Computed values

pristine W(110), reaction [CH3O3S]* + Hf(NMe2)4 → NMe2* + [CH3O3S]Hf(NMe2)3* (Hf(NMe2)4 = tetrakis(dimethylamido)hafnium) at a full inhibitor layer of methanesulfonic acid (bound by MeSO3H → CH3SO3* + ½ H2; 6.1 per nm²), 1.48 nm² cell, gas at 10 Pa
functional: transition-state theory on r2SCAN+rVV10
remark: not checked against measurements; an inhibitor lifts off the surface, over an unknown barrier; from a constrained structure, not a true saddle; includes a rearrangement of the surface; the final products' energy is unknown; with estimated vibrations
log10(r_net / s⁻¹) per site at 150 °C, competing reactions neglected: -84.6
log10(r_net / s⁻¹) per site at 250 °C, competing reactions neglected: -69.7
log10(r_net / s⁻¹) per site at 350 °C, competing reactions neglected: -59.6

amorphous Al2O3 with 7.2 OH/nm², reaction [C6H6N]* + Mo(CO)6 → [C6H6N]Mo(CO)5* + CO at a full inhibitor layer of aniline (bound by aniline + OH* → C6H6N* + H2O; 4.5 per nm²), 1.11 nm² cell, gas at 10 Pa
functional: transition-state theory on rev-vdW-DF2//r2SCAN+rVV10
remark: not checked against measurements; from a constrained structure, not a true saddle; one patch of a glass that a learned potential made; the final products' energy is unknown; the slab has a lower form; with estimated vibrations
log10(r_net / s⁻¹) per site at 150 °C, competing reactions neglected: -71.3
log10(r_net / s⁻¹) per site at 250 °C, competing reactions neglected: -57.8
log10(r_net / s⁻¹) per site at 350 °C, competing reactions neglected: -48.5

amorphous SiO2 with 4.1 OH/nm², reaction [C4H10O3P]* + Ru(tmm)(CO)3 → [C4H10O3P]Ru(tmm)(CO)2* + CO (Ru(tmm)(CO)3 = tricarbonyl(trimethylenemethane)ruthenium) at a full inhibitor layer of butylphosphonic acid (bound by BuPO3H2 + OH* → PC4H10O3* + H2O; 3.4 per nm²), 1.45 nm² cell, gas at 10 Pa
functional: transition-state theory on ωB97M-V//r2SCAN+rVV10
remark: not checked against measurements; an unconfirmed saddle; one patch of a glass that a learned potential made; the slab has a lower form; with estimated vibrations
log10(r_net / s⁻¹) per site at 150 °C, competing reactions neglected: -13.4
log10(r_net / s⁻¹) per site at 250 °C, competing reactions neglected: -11.2
log10(r_net / s⁻¹) per site at 350 °C, competing reactions neglected: -9.6

pristine Cu(111), reaction [C2H5S]* + Hf(NMe2)4 → NMe2* + [C2H5S]Hf(NMe2)3 (Hf(NMe2)4 = tetrakis(dimethylamido)hafnium) at a full inhibitor layer of ethanethiol (bound by EtSH → C2H5S* + ½ H2; 6.1 per nm²), less one molecule per cell,, 1.48 nm² cell, gas at 10 Pa
functional: transition-state theory on r2SCAN+rVV10
remark: not checked against measurements; from a constrained structure, not a true saddle; with estimated vibrations
log10(r_net / s⁻¹) per site at 150 °C, competing reactions neglected: -19.5
log10(r_net / s⁻¹) per site at 250 °C, competing reactions neglected: -16.8
log10(r_net / s⁻¹) per site at 350 °C, competing reactions neglected: -14.9

pristine Mo(110), reaction Mo(NtBu)2(NMe2)2 → Mo(NtBu)(NMe2)2* + NtBu* (Mo(NtBu)2(NMe2)2 = bis(tert-butylimido)bis(dimethylamido)molybdenum) at a full inhibitor layer of trimethoxy(propyl)silane (bound by Si(nPr)(OMe)3 → SiC5H13O2* + CH2O* + ½ H2; 2.0 per nm²), 1.54 nm² cell, gas at 10 Pa
functional: transition-state theory on r2SCAN+rVV10
remark: not checked against measurements; from a constrained structure, not a true saddle; its electronic state is in doubt; the final products' energy is unknown; with estimated vibrations
log10(r_net / s⁻¹) per site at 150 °C, competing reactions neglected: -77.7
log10(r_net / s⁻¹) per site at 250 °C, competing reactions neglected: -64.1
log10(r_net / s⁻¹) per site at 350 °C, competing reactions neglected: -54.8

bare Ru(0001), reaction RuO4 → RuO3* + O* at a full inhibitor layer of 2,2,6,6-tetramethyl-3,5-heptanedione (enol) (bound by Hthd → C11H19O2* + ½ H2; 1.9 per nm²), 1.57 nm² cell, gas at 10 Pa
functional: transition-state theory on optB88-vdW//r2SCAN+rVV10
remark: not checked against measurements; from a constrained structure, not a true saddle; other bonds change too; the adsorbed precursor is ionized, so this holds only at about one per cell; the inhibitors move aside, over an unknown barrier; the top may be a constrained point on the way into the layer; with estimated vibrations
log10(r_net / s⁻¹) per site at 150 °C, competing reactions neglected: 4.3
log10(r_net / s⁻¹) per site at 250 °C, competing reactions neglected: 4.3
log10(r_net / s⁻¹) per site at 350 °C, competing reactions neglected: 4.2

a-Si3N4 with 4.3 NH2/nm² and 4.3 NH/nm², reaction N-H* + HfCp(NMe2)3 → N-Hf(C5H5)(NMe2)2* + HNMe2 (HfCp(NMe2)3 = (cyclopentadienyl)tris(dimethylamido)hafnium) at a full inhibitor layer of CF3COOH (bound by CF3COOH + NH2* → C2O2F3* + NH3; 3.4 per nm²), less one molecule per cell,, 1.16 nm² cell, gas at 10 Pa
functional: transition-state theory on HSE06-D3(BJ)//r2SCAN+rVV10
remark: not checked against measurements; an unconfirmed saddle; its edge-sharing tetrahedra may be unusually reactive; one patch of a glass that a learned potential made; the slab has a lower form; with estimated vibrations
log10(r_net / s⁻¹) per site at 150 °C, competing reactions neglected: -16.7
log10(r_net / s⁻¹) per site at 250 °C, competing reactions neglected: -14.7
log10(r_net / s⁻¹) per site at 350 °C, competing reactions neglected: -13.4

amorphous HfO2 with 6.7 OH/nm², reaction C2H3O2* + H2 → AcOH + H* at a full inhibitor layer of acetic acid (bound by AcOH + OH* → C2H3O2* + H2O; 6.7 per nm²), 1.19 nm² cell, gas at 10 Pa
functional: transition-state theory on HSE06-D3(BJ)//r2SCAN+rVV10
remark: r2SCAN+rVV10 missed its lab check on layers' densities and losses; an approximate top, which may be no true saddle; an unconfirmed saddle; one patch of a glass that a learned potential made; the loss may only thin the layer; with estimated vibrations
log10(r_net / s⁻¹) per site at 150 °C, competing reactions neglected: -19.5
log10(r_net / s⁻¹) per site at 250 °C, competing reactions neglected: -14.7
log10(r_net / s⁻¹) per site at 350 °C, competing reactions neglected: -11.6
log10(r_net / s⁻¹) per site at 450 °C, competing reactions neglected: -9.4